{"compound": "monoclinic intermetallic FeWSn2", "space_group": "P21", "system": "+2.4% biaxial strain in the (010) plane, other dimensions held", "method": "GGA-PBE", "density of electronic states g(E) within roughly 0.2 eV on either side of the Fermi level [states/eV per atom]": 0.777, "spin polarization ratio near the Fermi energy [%]": -40.75, "maximum local spin moment [Bohr magnetons]": 2.296, "mean biaxial stress (tension positive) [GPa]": 5.203}
{"compound": "orthorhombic Si7C", "space_group": "Amm2", "system": "-3.6% biaxial strain in the (001) plane", "method": "GFN1-xTB (tight binding)", "cell volume per atom [Å³/atom]": 18.4}
{"compound": "tetragonal ordered Sc0.5Al0.5N", "space_group": "P4/mmm", "system": "+0.8% biaxial strain in the (100) plane", "method": "PBE+D2", "strain-induced change in total energy [meV/atom]": 1.908, "mean biaxial stress (tension positive) [GPa]": 3.969}
{"compound": "CuIr", "space_group": "P4/mmm", "method": "SevenNet-l3i5 (machine-learned potential)", "compression modulus [GPa]": 218}
{"compound": "monoclinic intermetallic ScTi4TaGa8", "space_group": "C2/m", "system": "-2% uniaxial strain along [001]", "method": "PET-MAD-S 1.6 (machine-learned potential)", "cell volume per atom [Å³/atom]": 16.1}
{"compound": "tetragonal ordered Cd0.2Zn0.8Se", "space_group": "I-4m2", "system": "-3% biaxial strain in the (100) plane", "method": "GGA-PBEsol", "cell parameter along the c axis [Å]": 27.92, "ρ [g/cm³]": 5.624, "nearest-neighbor distance averaged over all atoms [Å]": 2.430, "distance from selenium to the closest atom in its first coordination shell [Å]": 2.407, "distance from selenium to the furthest atom in its first coordination sphere [Å]": 2.588, "strain perpendicular to the (100) plane [%]": 2.717}
{"compound": "tetragonal BaCaTi2O6 (barium calcium titanium oxide)", "space_group": "P4/mmm", "method": "r²SCAN", "remark": "doubtful: it includes the strain energy of another functional's geometry", "formation energy from the elements [eV atom⁻¹]": -3.40}
{"compound": "tetragonal GdPt3Si (gadolinium platinum silicide)", "space_group": "P4/nmm", "method": "PBE+U", "cell volume per atom [Å³/atom]": 18.9}
{"compound": "orthorhombic HFeO2", "space_group": "Pmn21", "method": "DFT-LDA", "a [Å]": 2.750, "b [Å]": 4.160, "cell parameter along the c axis [Å]": 4.646, "ρ [g/cm³]": 5.553, "nearest-neighbor distance averaged over all atoms [Å]": 1.355, "experiment": "HFeO2 (goethite, Pnma): density 4.3 g/cm³ (specific gravity)"}
{"compound": "orthorhombic ordered Hf0.75Ti0.25N", "space_group": "Cmmm", "system": "+2% biaxial strain in the (100) plane, other dimensions held", "method": "DFT-LDA", "density of electronic states g(E) within roughly 0.2 eV on either side of the Fermi level [states/eV per atom]": 0.373}
{"compound": "CaBi2Pb", "space_group": "P4/mmm", "system": "-0.5% uniaxial strain along [100]", "method": "GGA-PBEsol", "density of electronic states g(E) within roughly 0.2 eV on either side of the Fermi level [states/eV per atom]": 0.599, "avg. Fermi velocity vF [10⁵ m/s]": 6.806, "strain-induced change in total energy [meV/atom]": 0.033, "uniaxial stress (tension positive) [GPa]": -0.062}
{"compound": "Ruddlesden-Popper ZrSr2O4", "space_group": "I4/mmm", "system": "+1% uniaxial strain along [110], other dimensions held", "method": "rigid-ion Morse (force field)", "strain-induced change in total energy [meV/atom]": 1.046, "uniaxial stress (tension positive) [GPa]": 2.102}